Simulation summary

When InN (P63mc) is measured, the density is 6.89 g/cm³ (298 K, Archimedean displacement) and a = 3.533, c = 5.693 Å (hexagonal). According to r2SCAN, wurtzite InN (P6_3mc) has a mass per unit volume of 6.860 g/cc, an average nearest-neighbor distance of 2.161 angstrom, a lattice parameter along the a axis of 3.548 angstrom, a c lattice constant of 5.721 angstrom and a mean distance d_avg of the 4 nearest atoms from the In site of 2.164 angstrom. At the LDA level, LiBS2 (P3m1) (remark: without LO-TO splitting) shows a highest-frequency Γ mode without LO–TO splitting of 935 cm^-1. At the PET-OMat-S (machine-learned potential) level, ordered Ga0.5Al0.5P (P3m1) shows a ΔHf of -0.52 eV/atom. At the PBE level, CsRbNiF6 (F-43m) shows a mean atomic volume of 19.9 Å3/atom. According to r2SCAN, HgZn4Se4Te (Imm2) ((001) biaxial strain, ε = -1.2%) has a theoretical Eg^dir of 0.775 eV. According to LDA, ordered MnS0.5Se0.5 (P4mm) ((001) biaxial strain, ε = +1%) has a maximum site-projected spin moment of 3.702 μ_B. At the PBEsol level, RuVO4 (Cmmm) ((001) biaxial strain, ε = -0.5%) shows a lattice parameter along the a axis of 6.488 angstrom, a lattice parameter b of 6.588 angstrom, a c lattice constant of 2.763 angstrom, a mass per unit volume of 6.076 g/cc, an average nearest-neighbor distance of 1.896 angstrom and a shortest bond length from V to its first coordination sphere of 1.880 angstrom. At the r²SCAN+D3(BJ) level, H2S (P4_2nm) (remark: doubtful) shows a harmonic mean of the directional hole effective masses of 1.319 m0. According to r2SCAN, ordered AlP0.5Sb0.5 (R3m) (remark: doubtful: it includes the strain energy of another functional's geometry) has a ΔHf of -0.42 eV/atom. At the LAK level, Pd6GeSi2 (P-62m) (+1.5% [11-20] uniaxial strain) shows a mean atomic volume of 15.3 Å3/atom. At the MACE-MPA-0 (machine-learned potential) level, Pt7FeNi8 (Fmmm) shows a ΔHf of -0.11 eV/atom. At the PBE+U level, Li2Co2Ta2O9 (P-3c1) shows a maximum site-projected spin moment of 0.000 μ_B. According to PBEsol, LiZn4PBi2 (P4/mmm) (under 3 GPa) has a mean atomic volume of 24.5 Å3/atom. At the LDA level, Mg3FeTe4 (P-4m2) (+1.2% biaxial strain in the (110) plane) shows a mean atomic volume of 30.4 Å3/atom. According to PBEsol, GaInO3 (Cm) has a mass per unit volume of 6.445 g/cc, an average nearest-neighbor distance of 1.955 angstrom, a lattice parameter along the a axis of 12.19 angstrom, a lattice parameter b of 3.179 angstrom, a c lattice constant of 6.434 angstrom and a β (conventional cell) of 106.1 °. According to SevenNet-l3i5 (machine-learned potential), YScTa2O8 (P2) ((001) biaxial strain, ε = +1.6%) has a mean atomic volume of 12.8 Å3/atom.